## L12 Fe3Ga
r²SCAN+rVV10 results
total magnetic moment per atom: 1.81 Bohr magnetons per atom

## BPSi2 (I-42d), zinc dopant on a boron site, 1 in 10
PBEsol results
substitutional energy: 2.35 eV

## Ga2NbPt9 (P4/mmm), silicon dopant on a gallium site, 1 in 4
PET-OMAD-S (machine-learned potential) results
substitutional energy: 0.30 eV

## RhAs (rhodium monoarsenide), (100)-oriented film, about 11 Å thick, with P for the outermost As
PBEsol results
avg. NN distance r_NN: 2.375 angstrom
z_max − z_min of the atomic positions: 10.11 angstrom
distance from a substituent to the closest unsubstituted atom of the slab: 2.304 angstrom